Gd3InS6 (Pnnm) by r2SCAN meta-GGA -> hole effective mass along b 1.1 mₑ, hole effective mass along the c axis 2.1 mₑ, hole effective mass along the a axis 2.6 mₑ
Cu4KRbP2 (I-4m2, No. 119) by r2SCAN+rVV10 -> dNN(Cu–P) 2.18 Å, dNN(K–Cu) 3.39 Å, dNN(Rb–Cu) 3.41 Å
TaAuS3 (Pnma, No. 62) by r2SCAN shifted to the HSE06 gap -> na(589 nm) 2.93, refractive index nb at 589 nm 3.16, refractive index n in the crystallographic c direction at λ = 589 nm 3.59
Mg3Sr2F10 (C2/m, No. 12) by r2SCAN meta-GGA -> average atomic basin volume of strontium from Bader analysis 16.6 Å^3, average atomic basin volume of magnesium from Bader analysis 4.3 Å^3, average atomic basin volume of fluorine from Bader analysis 13.6 Å^3
Pt2VNb5 (P-4m2, No. 115) by r2SCAN meta-GGA -> dNN(Nb–V) 2.55 Å, minimum Nb–Nb interatomic distance 2.56 Å, dNN(Nb–Pt) 2.83 Å
Mn2Ga2Se5 (P-3m1) by r2SCAN+rVV10 -> m* of holes parallel to the (001) plane 0.49 mₑ
BaYbZn2Sn2 (P-3m1) by r2SCAN meta-GGA -> interband imaginary permittivity ε″ at 0.5 eV 19, interband imaginary permittivity ε″ at 0.75 eV 18, interband imaginary permittivity ε″ at 1 eV 17, interband imaginary permittivity ε″ at 1.25 eV 17, interband imaginary permittivity ε″ at 1.5 eV 18, interband imaginary permittivity ε″ at 2 eV 23
HfInCsF6 (P312, No. 149) by r2SCAN meta-GGA -> dNN(Hf–F) 2.01 Å, dNN(In–F) 2.72 Å, dNN(Cs–F) 3.04 Å
Au5Mn3 (P4/mmm, No. 123) by r2SCAN meta-GGA -> elastic tensor component C11 138 GPa, elastic tensor component C12 126 GPa, elastic tensor component C13 114 GPa, elastic tensor component C33 182 GPa, elastic tensor component C44 60.6 GPa, elastic tensor component C66 84.0 GPa
YbIn2 (P63/mmc) by r2SCAN meta-GGA -> orbital-resolved DOS at EF for Yb 5d (eV⁻¹ per Yb atom) 0.22, orbital-resolved DOS at EF for Yb 4f (eV⁻¹ per Yb atom) 0.46, orbital-resolved DOS at EF for In 5s (eV⁻¹ per In atom) 0.013, orbital-resolved DOS at EF for In 5p (eV⁻¹ per In atom) 0.098
DyCeK2Se4 (P2/m, No. 10) by HSE06 hybrid DFT (remark: 4f levels left out) -> calculated Eg 2.78 eV
AlZn2Ca2 (Immm, No. 71) by r2SCAN meta-GGA -> ε1 at 633 nm -15, optical dielectric constant (imaginary part, 633 nm) 17
CaTl2Na3O6 (C2/m, No. 12) by r2SCAN meta-GGA -> magnetic polarization J 0.072 T, spin polarization at the Fermi level -100 %
HgK2CsCl5 (Immm, No. 71) by r2SCAN+rVV10 -> density of states effective mass for electrons 0.76 mₑ, effective density of states for electrons at room temperature 1.7e+19 cm⁻³, E_CB2 − E_CB1 2.77 eV, effective hole mass 1.2 mₑ, hole density-of-states effective mass 3.4 mₑ, effective DOS Nv (T = 300 K) 1.6e+20 cm⁻³
CoFeVGe (F-43m, No. 216) by r2SCAN meta-GGA -> modulus of rigidity 94.5 GPa, modulus of elasticity 247 GPa, Poisson's ratio (μ) 0.31, density 8.49 g/cm^3, bulk modulus 216 GPa, universal elastic anisotropy (AU) 0.91
ZrSeSI2 (P-1, No. 2) by r2SCAN+rVV10 -> mean atomic volume 31.8 Å³/atom
cubic ReO3 (Pm-3m, No. 221) by r2SCAN meta-GGA -> interband imaginary permittivity ε″ at 0.5 eV 5.2, interband imaginary permittivity ε″ at 0.75 eV 1.4, interband imaginary permittivity ε″ at 1 eV 0.54, interband imaginary permittivity ε″ at 1.25 eV 0.26, interband imaginary permittivity ε″ at 1.5 eV 0.14, interband imaginary permittivity ε″ at 2 eV 0.06
Mo2FrO6 (Fd-3m, No. 227) by r2SCAN+U -> on-site magnetic moment m_Mo 0.33 μ_B
YUSe4 (C2/m) by HSE06 hybrid DFT -> calculated Eg 1.72 eV
In4ZnBa5 (P4/mmm, No. 123) by r2SCAN meta-GGA -> interband imaginary permittivity ε″ at 3 eV 3.5, interband imaginary permittivity ε″ at 5 eV 3.5
La3Ag2In (P4/mmm) by r2SCAN meta-GGA -> ε1 at 633 nm -4.0, optical dielectric constant (imaginary part, 633 nm) 15
PaCuCsS4 (P2_1/m, No. 11) by r2SCAN+rVV10 -> orbital-resolved DOS at EF for Cu 3d (eV⁻¹ per Cu atom) 0.12, orbital-resolved DOS at EF for Pa 6d (eV⁻¹ per Pa atom) 0.024, orbital-resolved DOS at EF for Pa 5f (eV⁻¹ per Pa atom) 0.20, orbital-resolved DOS at EF for S 3p (eV⁻¹ per S atom) 0.11
Sc5Ru4Ge (P4/mmm) by r2SCAN meta-GGA -> Sc 3d PDOS per atom integrated over occupied states 1.8, occupied Sc 3d band center relative to the Fermi level -1.88 eV, Ru 4d PDOS per atom integrated over occupied states 7.5, occupied Ru 4d band center relative to the Fermi level -1.74 eV, Ge 4s PDOS per atom integrated over occupied states 1.5, occupied Ge 4s band center relative to the Fermi level -8.87 eV
K3Mn2O8 (R-3m) by r2SCAN+U -> plasma frequency 0.44 eV, root-mean-square Fermi velocity 0.66 ×10⁵ m/s, resistivity–mean free path product (ρλ) 174 ×10⁻¹⁶ Ω m², plasma frequency along the direction where it is lowest 0.40 eV, ωp,max 0.52 eV, ρλ along the most favorable axis 137 ×10⁻¹⁶ Ω m²